First-principles data

gaseous Mo(OMe), name: methoxomolybdenum
functional: ωB97M-V//ωB97X-D3(BJ)
contribution of molybdenum 5s atomic orbitals to the molecular orbital holding the excess electron in the relaxed anion: 86 %
fraction of the relaxed anion's excess-electron orbital outside the occupied free-atom shells: 10 %
RMS orbital radius of the additional electron in the relaxed negative ion: 2.8 Å

gaseous MoHF, name: fluorohydridomolybdenum
functional: ωB97M-V//ωB97X-D3(BJ)
contribution of molybdenum 5s atomic orbitals to the molecular orbital holding the excess electron in the relaxed anion: 54 %
contribution of molybdenum 4d atomic orbitals to the molecular orbital holding the excess electron in the relaxed anion: 44 %
RMS orbital radius of the additional electron in the relaxed negative ion: 1.8 Å

gaseous MoO(OH), name: hydroxooxomolybdenum
functional: ωB97M-V//ωB97X-D3(BJ)
contribution of molybdenum 5s atomic orbitals to the molecular orbital holding the excess electron in the relaxed anion: 66 %
contribution of molybdenum 4d atomic orbitals to the molecular orbital holding the excess electron in the relaxed anion: 25 %
contribution of oxygen 2p atomic orbitals to the molecular orbital holding the excess electron in the relaxed anion: 5 %
RMS orbital radius of the additional electron in the relaxed negative ion: 2.2 Å